HCO* dissociation into CH* and O* on the Si-terminated C49-TiSi2(021) surface (a < c < b) was studied in RPBE//rev-vdW-DF2, where its forward barrier Ea,fwd, referenced to the adsorbed reactant equals 0.50 eV.
Within ωB97M-V//PBE0-D3(BJ) in PySCF, the gas-phase reaction Sc(SiH3)Cl2 → ScCl2 + SiH3 (remark: not checked against measurements) is found to have a bond dissociation enthalpy (BDE) at 298 K of 220.9 kJ mol⁻¹.
the reaction Ta(NH)F5* → TaF5* + NH* on N-terminated ε-TaN(10-11) was studied in harmonic transition-state theory on r2SCAN+rVV10//rev-vdW-DF2 (remark: the same calculation in rev-vdW-DF2 missed its lab check on barriers; the barrier may be far too high, as the path may not begin at the reactant's lowest pose), where its log10(k1/s⁻¹), forward step, T = 200 °C equals 5.6, its log10(k1/s⁻¹), forward step, T = 300 °C equals 6.9, its log10(k1/s⁻¹), forward step, T = 400 °C equals 7.8 and its log10 of the reverse reaction rate per site in s⁻¹ at unit coverages and 300 °C equals 1.8.
Within B2GP-PLYP-D3(BJ)//ωB97X-D3(BJ), the gas-phase ion-pair formation e⁻ + WCl5(NHMe) → WCl4(NHMe)⁺ + Cl⁻ + e⁻ (remark: not checked against measurements) is found to have a minimum energy thermochemically required for the reaction at 0 K of 6.70 eV.
Within optB88-vdW//rev-vdW-DF2, the surface reaction SiH4* → SiH3* + H* over Rh(111) in the presence of 1.3 adsorbed acac groups per nm² (1.57 nm² cell, acac: acetylacetonate) (remark: the same calculation in rev-vdW-DF2 missed its lab check on clean surfaces' barriers; a bond is so stretched that an adsorbate may be little more than its pieces; an adsorbed state may be short-lived; the path may rise further; only an estimate, as no saddle converged; further bonds break past the saddle) is found to have a reverse activation energy relative to the separately adsorbed products of 2.19 eV.
Within RPBE//rev-vdW-DF2, the reaction AlH(CH3)2F* → AlH(CH3)F* + CH3* on Al-terminated Al3Ta(110) (remark: this method puts whole depositions too far uphill) is found to have an energy change of the surface reaction, each species adsorbed on its own of -0.03 eV.
the symmetric cleavage of gas-phase P2H4 to give PH2 + PH2 (parent molecule: diphosphane) was studied in r2SCAN-D4//ωB97X-D3(BJ) (remark: not checked against measurements), where its bond dissociation energy D_0 equals 2.27 eV.
A free-standing wire, 0.47 nm across and running along [001], of RhSi (Pnma) (8 atoms per repeat, as Rh4Si4) was studied in RPBE on rescaled r2SCAN geometries (remark: this method missed its lab check on elements' work functions; partly reconstructed from the ideal cut; counted from a Fermi level inside its gap), where its work function Φ equals 4.16 eV.
Cu_Hf in ordered Hf0.5Zr0.5O2 (Pc) (polar orthorhombic phase, Hf and Zr in alternate (001) planes, charge -2, spin 1/2, about C1 symmetry, nucleus: O with 1 Cu at 2.11 Å, 2 Zr at 2.13 to 2.23 Å and 1 Hf at 2.21 Å, 2.11 Å from the atom with the most spin) was studied in HSE06 hybrid DFT, where its isotropic ¹⁷O hyperfine constant A_iso equals -30.6 MHz, its uniaxial hyperfine constant b of the oxygen-17 nucleus (A∥ = a + 2b) equals -8.13 MHz, its CQ(¹⁷O) equals 1.17 MHz, its ηQ equals 0.61, its spin-up minus spin-down electron count in the atom's Voronoi cell equals 0.044 electrons and its s contribution to the site's PAW-sphere spin magnetisation equals 0.004 electrons.
Within r2SCAN ΔSCF on r2SCAN+rVV10 geometries, a surface O atom (bonded to 2 Ru, and to Ge of the adsorbate; 0.5 Å above the adsorbate-free surface's top heavy atom) beside reacted GeCl4 (split into Cl2Ge (on O and Ru) and 2 × Cl (on Ru)) on Ru(0001) with a quarter monolayer of atomic oxygen adsorbed at hcp hollows in a (2×2) arrangement (coverage 0.99 per nm²) (remark: its lab check passed, but had no case like this; other products may be lower) is found to have a BE(O 1s) relative to the Fermi edge with single-line experimental calibration of 529.76 eV.
An O atom (bonded to 3 In and 1 Ga; 2.74 Å from the defect) at an O vacancy holding one H (charge +1; as H on metal; the missing O was bonded to 2 In and 1 Ga; nearest metals Ga at 1.9 Å, In at 2.1 Å, In at 2.5 Å, Ga at 3.5 Å and In at 3.5 Å) in InGaZnO4 quenched into the amorphous state at 270 K ps⁻¹ was studied in HSE06 on r2SCAN geometries (remark: such values missed their lab check; a learned potential made the glass), where its electric quadrupole coupling constant C_Q of the O-17 nucleus equals 3.35 MHz.
a Ga dangling bond (backed by two As and one O) with added F near the interface of Al2O3 on cation-terminated In0.5Ga0.5As(001) (0.3 Å into the In0.5Ga0.5As from interface 2, the lower cation-terminated (001) face of In0.5Ga0.5As against Al2O3) was studied in HISS (remark: one site in one model; the site was built around H, so may be tight; a lower structure may be missing; the passivant also bonds to other atoms; not checked against measurements), where its defect passivation energy with a reservoir of F2 molecules and a mid-gap Fermi level in In0.5Ga0.5As (negative for an exothermic reaction) equals -3.96 eV and its passivation reaction energy (negative if exothermic) from HF, releasing 1/2 H2 (Fermi level at mid-gap of In0.5Ga0.5As) equals -0.92 eV.
A C atom (bonded to 3 C) of gaseous benzaldehyde (isolated molecule) was studied in PBEsol ΔSCF on r2SCAN+rVV10 geometries, where its C 1s core-electron binding energy (CEBE) relative to vacuum after calibration to a single measured line equals 290.89 eV and its C 1s XPS peak shift in binding energy, referenced to C with 4 bonded H neighbours in CH4 vapour equals 0.05 eV.
Within HSE06 on r2SCAN geometries, substitutional Al on the Ge site at the 90° Shockley partial dislocation in Ge (Fd-3m) (Burgers vector 1/6⟨112⟩, line along ⟨110⟩, glide plane (111), core structure: glide set, with the double-period reconstruction, one defect per 16.1 Å of line) (remark: the same calculation in r2SCAN missed its lab check in Si; an electronic state is unsure) is found to have a defect–dislocation binding energy for q = -1, positive for attraction of 0.34 eV.
W_Ga in zinc-blende GaP (F-43m) (in its lowest form at each charge) was studied in HSE06 hybrid DFT (remark: not checked against measurements), where its ΔE^f (q = +1, EF = Ev, hydrostatic, ΔV/V0 = -1.5%) equals 38 meV, its ΔE^f (q = +1, EF = Ev, hydrostatic, ΔV/V0 = +1.5%) equals -35 meV, its formation energy shift for q = +1 at EF = EV under -2% in-plane biaxial strain on (001), energetically preferred orientation equals 128 meV, its formation energy shift for q = +1 at EF = EV under +2% in-plane biaxial strain on (001), energetically preferred orientation equals 76 meV, its change in defect formation energy at -1% strain under uniaxial stress along [110] for charge state +1, most favorable orientation, Fermi level at the VBM equals 72 meV and its change in defect formation energy at +1% strain under uniaxial stress along [110] for charge state +1, most favorable orientation, Fermi level at the VBM equals 19 meV.
Within r2SCAN+rVV10, pseudomorphic Mg on TiN(111) with a full monolayer of O on the next N sites (remark: this method missed its lab check on wetting; an idealized termination) is found to have an energy change per atom on transferring metal from its unstrained bulk to monolayer 1 (negative when it wets) of -0.22 eV, a differential formation energy per atom of monolayer 2 (reference: unstrained bulk metal) of -0.04 eV, a differential formation energy per atom of monolayer 3 (reference: unstrained bulk metal) of 0.04 eV, a change in surface free energy from the first ML at 0 K, with the metal chemical potential set to the bulk metal of -0.47 J m-2 and an energy released per atom on forming the first monolayer from free gas-phase atoms (positive if exothermic) of 2.04 eV.